DFT results

LDA gives the polar Pca2₁ phase of HfO₂ with 6.25 cat.% Y and 6.25 cat.% V (stress-free, one quasi-random Hf28Y2V2O64 cell, single domain, axis 1 the long one and 3 along the polarization as counted from fluorite) (remark: not checked against measurements) a d31 piezoelectric coefficient of -10.2 pm/V, a d32 piezoelectric coefficient of -2.3 pm/V, a d15 piezoelectric coefficient of -7.8 pm/V and a d24 piezoelectric coefficient of 6.3 pm/V.